Ce2MgN2Se2 [C2/m] by r2SCAN -> field gradient Vzz (N) 0.94 ×10²¹ V/m², field gradient's asymmetry (N) 0.41, quadrupole coupling size (N) 0.463 MHz, highest NQR line (N) 0.395 MHz, field gradient Vzz (Se) -0.65 ×10²¹ V/m², field gradient's asymmetry (Se) 0.25
Cu3Zn [I4/mmm] by r2SCAN -> field gradient Vzz (Zn) -0.20 ×10²¹ V/m², field gradient's asymmetry (Zn) 0.00, quadrupole coupling size (Zn) 0.604 MHz, highest NQR line (Zn) 0.181 MHz
Rb₅CuP₂ [P6₃/mmc] by r2SCAN+rVV10 -> field gradient Vzz (Cu) -10.3 ×10²¹ V/m², field gradient's asymmetry (Cu) 0.00, quadrupole coupling size (Cu) 54.8 MHz, highest NQR line (Cu) 27.4 MHz, field gradient Vzz (P) -0.37 ×10²¹ V/m², field gradient's asymmetry (P) 0.00
Sc6PdSb2 [P-62m] by r2SCAN -> field gradient Vzz (Pd) 11.9 ×10²¹ V/m², field gradient's asymmetry (Pd) 0.00, quadrupole coupling size (Pd) 189 MHz, highest NQR line (Pd) 56.8 MHz, field gradient Vzz (Sb) -1.05 ×10²¹ V/m², field gradient's asymmetry (Sb) 0.00